Relaxed structures from a DFT study of the reaction AsH3(g) → AsH2* + H* (dissociative adsorption; AsH2 goes to the In atom and H to the P atom) at two bonded surface atoms (bare In and bare P) on clean InP(111)A-2×2

They can include metastable forms and reference structures, such as a clean host or a free molecule. Learned potentials proposed many of the starting structures, and made any amorphous part.

A slab (AsH12In45P48), relaxed in r2SCAN+rVV10 with the first 33 atoms held:
106
Lattice="14.4172 0 0 7.2086 12.4857 0 0 0 30" pbc="T T F"
H 7.209 0 6
H 3.604 2.081 6
H 10.813 2.081 6
H 14.417 4.162 6
H 3.604 6.243 6
H 10.813 6.243 6
H 7.209 8.324 6
H 10.813 10.405 6
H 18.022 10.405 6
P 0 0 7.43
P 7.209 0 7.43
P 3.604 2.081 7.43
P 10.813 2.081 7.43
P 7.209 4.162 7.43
P 14.417 4.162 7.43
P 3.604 6.243 7.43
P 10.813 6.243 7.43
P 7.209 8.324 7.43
P 14.417 8.324 7.43
P 10.813 10.405 7.43
P 18.022 10.405 7.43
In 2.403 0 8.28
In 9.611 0 8.28
In 6.007 2.081 8.28
In 13.216 2.081 8.28
In 2.403 4.162 8.28
In 9.611 4.162 8.28
In 6.007 6.243 8.28
In 13.216 6.243 8.28
In 9.611 8.324 8.28
In 16.82 8.324 8.28
In 6.007 10.405 8.28
In 13.216 10.405 8.28
P 2.461 0.001 10.835
P 9.611 0.001 10.799
P 5.979 2.032 10.835
P 13.186 2.132 10.834
P 9.67 4.163 10.835
P 16.819 4.163 10.799
P 13.186 6.193 10.834
P 5.98 6.293 10.835
P 9.612 8.324 10.799
P 16.878 8.325 10.835
P 5.979 10.354 10.833
P 13.187 10.456 10.834
In 12.038 -0.001 11.628
In 8.399 2.101 11.633
In 15.606 2.062 11.629
In 4.827 4.162 11.629
In 8.4 6.224 11.634
In 15.606 6.264 11.63
In 12.037 8.325 11.631
In 8.399 10.424 11.631
In 15.607 10.387 11.631
In 4.807 0.001 11.814
In 12.014 4.163 11.816
In 4.806 8.324 11.813
P 12.002 0.002 14.181
P 8.419 2.073 14.189
P 15.622 2.092 14.185
P 4.794 4.163 14.184
P 15.622 6.236 14.186
P 8.42 6.253 14.19
P 12 8.321 14.185
P 8.417 10.395 14.187
P 15.623 10.418 14.188
P 4.807 0.001 14.339
P 12.015 4.164 14.34
P 4.806 8.325 14.337
In 14.414 -0.001 15.001
In 7.209 4.163 15.004
In 14.413 8.327 15.003
In 7.255 0.005 15.135
In 10.795 2.046 15.138
In 3.58 2.12 15.127
In 14.461 4.164 15.133
In 17.997 6.205 15.127
In 10.793 6.277 15.148
In 7.253 8.323 15.132
In 10.793 10.365 15.13
In 18.001 10.446 15.129
P 14.415 0 17.605
P 7.197 4.165 17.599
P 14.415 8.328 17.607
P 7.502 0.01 17.726
P 10.67 1.814 17.706
P 3.442 2.343 17.713
P 14.719 4.164 17.72
P 17.86 5.983 17.713
P 10.667 6.509 17.72
P 7.502 8.321 17.72
P 10.661 10.145 17.717
P 17.869 10.667 17.715
In 2.581 -0.001 17.781
In 5.903 1.931 17.78
In 13.126 2.238 17.783
In 13.124 6.087 17.787
In 5.905 6.4 17.78
In 16.998 8.327 17.78
In 20.331 10.249 17.784
In 13.123 10.565 17.788
In 9.79 4.164 17.898
As 9.223 3.748 20.781
H 8.376 2.509 20.912
H 8.331 4.624 21.626
H 10.174 3.389 21.9

A slab (AsH12In45P48), relaxed in r2SCAN+rVV10 with the first 33 atoms held:
106
Lattice="14.4172 0 0 7.2086 12.4857 0 0 0 30" pbc="T T F"
H 7.209 0 6
H 3.604 2.081 6
H 10.813 2.081 6
H 14.417 4.162 6
H 3.604 6.243 6
H 10.813 6.243 6
H 7.209 8.324 6
H 10.813 10.405 6
H 18.022 10.405 6
P 0 0 7.43
P 7.209 0 7.43
P 3.604 2.081 7.43
P 10.813 2.081 7.43
P 7.209 4.162 7.43
P 14.417 4.162 7.43
P 3.604 6.243 7.43
P 10.813 6.243 7.43
P 7.209 8.324 7.43
P 14.417 8.324 7.43
P 10.813 10.405 7.43
P 18.022 10.405 7.43
In 2.403 0 8.28
In 9.611 0 8.28
In 6.007 2.081 8.28
In 13.216 2.081 8.28
In 2.403 4.162 8.28
In 9.611 4.162 8.28
In 6.007 6.243 8.28
In 13.216 6.243 8.28
In 9.611 8.324 8.28
In 16.82 8.324 8.28
In 6.007 10.405 8.28
In 13.216 10.405 8.28
P 2.461 -0.001 10.835
P 9.612 0 10.799
P 5.979 2.03 10.835
P 13.188 2.129 10.834
P 2.402 4.161 10.799
P 9.67 4.161 10.835
P 13.187 6.192 10.834
P 5.978 6.292 10.834
P 9.612 8.323 10.799
P 16.879 8.323 10.835
P 5.979 10.353 10.835
P 13.188 10.456 10.833
In 1.19 2.06 11.632
In 8.4 2.1 11.632
In 4.828 4.16 11.63
In 8.398 6.222 11.63
In 15.608 6.262 11.632
In 12.039 8.325 11.626
In 8.4 10.423 11.633
In 15.609 10.385 11.631
In 19.247 12.483 11.631
In 4.806 -0.001 11.814
In 12.016 4.159 11.812
In 4.807 8.322 11.815
P 12.003 -0.001 14.187
P 1.208 2.089 14.188
P 8.416 2.07 14.188
P 4.794 4.161 14.186
P 15.624 6.232 14.188
P 8.416 6.25 14.185
P 12.005 8.326 14.18
P 8.415 10.393 14.189
P 15.625 10.414 14.187
P 12.017 4.157 14.335
P 4.808 8.322 14.339
P 12.015 12.484 14.338
In -0.001 -0.001 15.007
In 7.207 4.161 15.008
In 14.417 8.323 15.006
In 10.79 2.042 15.136
In 3.584 2.117 15.134
In 14.462 4.16 15.136
In 3.583 6.204 15.135
In 10.797 6.278 15.119
In 7.254 8.32 15.137
In 10.792 10.364 15.134
In 18.001 10.441 15.134
In 14.461 12.484 15.135
P 14.415 0.001 17.61
P 7.203 4.162 17.608
P 14.415 8.325 17.609
P 7.509 -0.001 17.72
P 10.659 1.819 17.718
P 3.453 2.339 17.719
P 14.716 4.161 17.723
P 17.866 5.982 17.718
P 10.666 6.506 17.692
P 7.507 8.321 17.725
P 10.659 10.142 17.719
P 17.871 10.664 17.718
In 5.916 1.923 17.792
In 13.12 2.238 17.791
In 9.786 4.163 17.804
In 13.124 6.086 17.79
In 5.912 6.397 17.792
In 16.997 8.323 17.789
In 5.916 10.247 17.79
In 13.122 10.563 17.79
In 9.791 12.484 17.788
H 10.002 4.161 20.415
H 8.732 5.94 20.449
As 9.934 5.451 21.233
H 9.049 4.768 22.267
